With optB88-vdW//r2SCAN+rVV10, we obtain for methoxo(methyl)bis(methylcyclopentadienyl)hafnium adsorbed on a full inhibitor layer of acetylacetone (enol) (bound by Hacac → C5H7O2* + ½ H2; 2.5 per nm²) on bare Ru(0001) (1.57 nm² cell) (remark: not checked against measurements) a molecular adsorption energy (negative if bound) of -1.21 eV.

With r2SCAN+rVV10, we obtain for butanethiol adsorbed on amorphous SiO2 surface bearing 4.1 OH groups per nm² (1.45 nm² periodic slab model) (remark: not checked against measurements; one patch of a glass that a learned potential made; the slab has a lower form) a molecular adsorption energy (negative if bound) of -0.94 eV.

Calculations on WF6 adsorbed on a full inhibitor layer of aniline (bound by aniline + OH* → C6H6N* + H2O; 4.5 per nm²) on amorphous Al2O3 surface bearing 7.2 OH groups per nm² (1.11 nm² periodic slab model) with HSE06-D3(BJ)//r2SCAN+rVV10 (remark: not checked against measurements; one patch of a glass that a learned potential made; the slab has a lower form) yield a molecular adsorption energy (negative if bound) of -0.29 eV.

Calculations on (2,4-dimethylpentadienyl)(ethylcyclopentadienyl)ruthenium adsorbed on a full inhibitor layer of butylphosphonic acid (bound by BuPO3H2 → PC4H10O3* + ½ H2; 5.6 per nm²), less one molecule per cell, on bare TiN(100) (1.78 nm² cell) with optB88-vdW//r2SCAN+rVV10 (remark: not checked against measurements) yield a molecular adsorption energy (negative if bound) of -0.93 eV.

Calculations on isopropoxodimethylaluminium adsorbed on a full inhibitor layer of (dimethylamino)trimethylsilane (bound by SiMe3(NMe2) → SiC5H14N* + ½ H2; 2.0 per nm²) on bare tungsten(110) (1.48 nm² periodic slab model) with r2SCAN+rVV10 (remark: not checked against measurements) yield a molecular adsorption energy (negative if bound) of -0.58 eV.

Calculations on bis(ethylcyclopentadienyl)ruthenium adsorbed on amorphous HfO2 surface bearing 6.7 OH groups per nm² (1.19 nm² periodic slab model) with rev-vdW-DF2//r2SCAN+rVV10 (remark: not checked against measurements; crowded by its periodic images; one patch of a glass that a learned potential made) yield a molecular adsorption energy (negative if bound) of -1.16 eV.

With rev-vdW-DF2//r2SCAN+rVV10, we obtain for Mo(CO)6 adsorbed on (110)-oriented Mo with a (2×1) superstructure of O in threefold hollows (one O per two surface Mo atoms) (1.12 nm² periodic slab model) (remark: not checked against measurements) a molecular adsorption energy (negative if bound) of -0.52 eV.

With optB88-vdW//r2SCAN+rVV10, we obtain for acetic acid adsorbed on β-Si3N4(0001) surface terminated with 6.0 OH nm⁻² and 6.0 NH nm⁻² (1.50 nm² periodic slab model) (remark: not checked against measurements; the slab has a lower form) a molecular adsorption energy (negative if bound) of -0.83 eV.

Calculations on (dimethylamino)trimethylsilane adsorbed on amorphous WO3 with 4.1 OH per nm² (a model of tungsten's native oxide) (1.46 nm² cell) with ωB97M-V//r2SCAN+rVV10 (remark: not checked against measurements; one patch of a glass that a learned potential made) yield a molecular adsorption energy (negative if bound) of -0.90 eV.

Calculations on H2O adsorbed on a full inhibitor layer of (dimethylamino)trimethylsilane (bound by SiMe3(NMe2) + H* → SiC3H9* + C2H7N; 2.7 per nm²) on amorphous MoO3 with 4.1 OH/nm² (model of the native oxide on Mo) (1.46 nm² periodic slab model) with rev-vdW-DF2//r2SCAN+rVV10 (remark: r2SCAN+rVV10 missed its lab check on layers' densities and losses; one patch of a glass that a learned potential made) yield a molecular adsorption energy (negative if bound) of -0.34 eV.

With HSE06-D3(BJ)//r2SCAN+rVV10, we obtain for pyridine adsorbed on H/Si(100)-(2×1) at one H per dimer atom (1.18 nm² periodic slab model) (remark: not checked against measurements) a molecular adsorption energy (negative if bound) of -0.34 eV.

Calculations on (dimethylamino)trimethylsilane adsorbed on Cu2O(100) with 5.6 bridging OH per nm² (a model of copper's native oxide) (1.43 nm² cell) with HSE06-D3(BJ)//r2SCAN+rVV10 (remark: not checked against measurements) yield a molecular adsorption energy (negative if bound) of -1.06 eV.

Calculations on (cyclopentadienyl)trimethoxohafnium adsorbed on bare Co(0001) (0.84 nm² cell) with RPBE//r2SCAN+rVV10 (remark: not checked against measurements; crowded by its periodic images) yield a molecular adsorption energy (negative if bound) of 0.82 eV.

With RPBE//r2SCAN+rVV10, we obtain for 1-octanethiol adsorbed on bare copper(111) (1.48 nm² periodic slab model) (remark: not checked against measurements) a molecular adsorption energy (negative if bound) of 0.54 eV.